Calculated properties

Crystal	Symmetry	Theory	Bulk modulus [GPa]
Ni<sub>2</sub>VTaO<sub>6</sub>	R3, No. 146	SevenNet-l3i5 (machine-learned potential)	181